Calculated properties

The (O_i–V_Nb) defect complex in intermetallic Al3Nb (I4/mmm) (D022 structure) was studied in LAK + defect scattering theory (remark: not checked against measurements; only the initial slope, as a whole at.% may add far less), where its average residual resistivity per at.% over crystal directions, dilute limit equals 119 μΩ cm per at.%.
Within r²SCAN, the point defect Mn_i in titanium silicide TiSi (Pnma) (remark: not checked against measurements) is found to have a solution energy of Mn relative to bulk Mn of 3.20 eV.
Within rev-vdW-DF2//r²SCAN+rVV10, the etch step *Mo + *NH2 + HF(g) → *Mo-F + NH3(g) (HF turning NH2 into NH3; once the site has reacted with 2 HF) on bare β-Mo2N(001) (1.44 nm² cell) (remark: not checked against measurements; a better way to the gas may need less; its electronic state is in doubt; r2SCAN+rVV10's magnetism here may be an artefact; the surface is metastable, as it has a lower form) is found to have a ΔE_des of the gaseous product of 1.79 eV.
Within r²SCAN ΔSCF on r²SCAN+rVV10 geometries, a C atom (in C7H11NZr; bonded to H, 2 C and Zr; one of 5 alike) of the adsorbed product of the step O-H* + O-Zr(C5H5)(NMe2)2* → (O)2Zr(C5H5)(NMe2)* + HNMe2 (earlier: ZrCp(NMe2)3 binds at O-H and loses NMe2 as HNMe2) on InGaZnO4 (amorphous, 6.9 surface OH per nm²) (coverage 0.86 per nm²) (remark: not checked against measurements; one small patch, and a learned potential made the glass; the surface is metastable, as it has a lower form; the product may have lower forms) is found to have a carbon 1s core-level binding-energy shift relative to carbon bonded to H, 2 carbon and Zr in gaseous cyclopentadienyltris(dimethylamino)zirconium of 0.10 eV, an initial-state part of the C 1s shift (relative to C bonded to H, 2 C and Zr in gaseous ZrCp(NMe2)3) of 0.82 eV and a final-state (screening) part of the C 1s shift (relative to C bonded to H, 2 C and Zr in gaseous ZrCp(NMe2)3) of -0.72 eV.
An O atom (bonded to 3 Ga; 2.69 Å from the defect) at an O vacancy (charge 0; the missing O was bonded to 3 Ga; nearest metals Ga at 1.5 Å, Ga at 1.6 Å, Ga at 2.1 Å, Ga at 3.2 Å and Ga at 3.4 Å) in amorphous Ga2O3 was studied in r²SCAN (remark: such values missed their lab check; a learned potential made the glass), where its oxygen-17 quadrupolar coupling C_Q equals 4.59 MHz and its asymmetry ηQ of the quadrupole coupling tensor equals 0.53.
The reaction H2S(g) → S(surface) + H2(g) on S/Mo(211) with 1.0 S atoms nm⁻² adsorbed on the originally clean surface (0.97 nm² cell) was studied in r²SCAN+rVV10 (remark: this method missed its lab check; r2SCAN+rVV10's magnetism here may be an artefact), where its cumulative average reaction energy up to this coverage, starting from zero equals -2.91 eV.
N on Si's site next to interstitial C in diamond cubic Si (Fd-3m) (net spin 1 μB at charge 0 and 0 μB at charge -1) was studied in HSE06 (remark: such values missed their lab check), where its energy released on relaxing charge state 0 from the equilibrium geometry of charge state -1 to its own equals 0.17 eV, its HR factor, q = 0, starting at the q = -1 geometry equals 6.0, its effective mode energy in charge state 0, one-dimensional 0/-1 configuration coordinate equals 29 meV, its energy released on relaxing charge state -1 from the equilibrium geometry of charge state 0 to its own equals 0.16 eV, its HR factor, q = -1, starting at the q = 0 geometry equals 5.0 and its effective mode energy in charge state -1, one-dimensional 0/-1 configuration coordinate equals 31 meV.
Within r²SCAN ΔSCF on r²SCAN+rVV10 geometries, a C atom (bonded to H and 2 C, and to 2 W of the surface) of intact adsorbed tricarbonyl(1,3-cyclohexadiene)ruthenium on W(110) (clean surface) (coverage 0.88 per nm²) (remark: its lab check passed, but had no case like this; partly dissociated, with a bond stretched by over 18%) is found to have an EB(C 1s) (EF = 0, calibrated to one experimental line) of 284.43 eV.
A surface Si atom (bonded to 4 Ti and 2 Si, and to Si of the adsorbate; level with the adsorbate-free surface's top heavy atom; one of 2 alike) beside intact adsorbed SiCl2 on bare C54-TiSi2(001) (coverage 0.64 per nm²) was studied in r²SCAN ΔSCF on r²SCAN+rVV10 geometries (remark: its lab check passed, but had no case like this; the thin slab distorts; the surface is metastable, as it has a lower form; at best metastable, as a reacted form is lower), where its EB(Si 2p3/2) (EF = 0, calibrated to one experimental line) equals 99.15 eV, its Si 2p3/2 core-level shift with respect to the substrate line equals 0.18 eV, its Si 2p3/2 BE shift from the substrate line (initial-state part only) equals 0.18 eV and its final-state term of ΔEB(Si 2p3/2) relative to the substrate peak equals 0.00 eV.
Si impurity at the fcc Cu Σ9[1-10](111)/(-1-15) asymmetric tilt grain boundary (substituting for Cu 2.2 Å from the boundary plane, one solute atom per 1.00 nm²) was studied in r²SCAN (remark: this method missed its lab check), where its solute binding energy relative to a substitutional site in bulk Cu, negative if bound equals -0.16 eV.
Within r²SCAN+rVV10, ferroelectric orthorhombic (Pca2_1) ZrO2 with 1.56% uncompensated oxygen vacancies (per O site) ((001) film at 0% biaxial strain, Zr32O63 cell, uniform polarization reversal with the polar and spacer layers swapping roles) is found to have a volume per cation site (TS) of 33.97 Å^3 and a computed VBM–CBM gap (at the transition state) of 1.62 eV.
An O atom (bonded to 2 In and 1 Ga; 2.85 Å from the defect) at an O vacancy with one H 2.3 Å away (charge -1; as H on metal; the missing O was bonded to 1 In and 3 Ga; the metals nearest to the vacant site are Ga at 1.6 Å, Ga at 1.7 Å, Ga at 2.3 Å, In at 2.7 Å and Ga at 3.3 Å) in amorphous InGaO_x (In/Ga = 1/2) was studied in LAK on r²SCAN geometries (remark: such values missed their lab check; a learned potential made the glass; metals trap two of the electrons, and in HSE06 such forms are almost never as stable as charge +1), where its oxygen-17 quadrupolar coupling C_Q equals 4.70 MHz.